First-principles data

lead aluminate in Cm, no. 8 | PBE | density: 5.45 g/cm^3 | E_hull (compound itself excluded from the hull): 39 meV per atom | cohesion energy: 5.61 eV per atom [experiment: PbAl2O4 (P21): density 5640 kg/m³, or 5.64 g/cm³]
Cu3 O2 Rb1 in P-3m1, no. 164 | PBE | density: 4.07 g/cm^3 | E_hull (compound itself excluded from the hull): -15 meV per atom | cohesion energy: 3.64 eV per atom
potassium chlorate(VII) in Fmm2, no. 42 | PBE | density: 2.06 g/cm^3 | E_hull (compound itself excluded from the hull): 32 meV per atom | cohesion energy: 3.10 eV per atom [experiment: KClO4 (orthorhombic, Pnma): density 2.52 g/cm³]
sodium carbide in Pnma, no. 62 | r2SCAN | density: 1.78 g/cm^3 | cohesion energy: 4.20 eV per atom [experiment: Na2C2 (tetragonal, I41/acd): density 1.575 g/cm³]
FeP2O6 in I-42m | r2SCAN+U | density: 2.00 g/cm^3
O8 Sr1 Ta2 Th1 in P2, no. 3 | r2SCAN | density: 8.28 g/cm^3 | cohesion energy: 7.34 eV per atom
η-Ti3N2 | r2SCAN | density: 5.11 g/cm^3 | cohesion energy: 6.39 eV per atom | DOS at EF: 0.35 per eV per atom
Cr1 O3 Ti1 in P-1, no. 2 | r2SCAN+U | density: 4.79 g/cm^3